TaSSe (R3m, no. 160), two-dimensional (2D) nanosheet, 4 monolayers / r2SCAN+D3(BJ) / cleavage energy Ecl 0.46 J/m2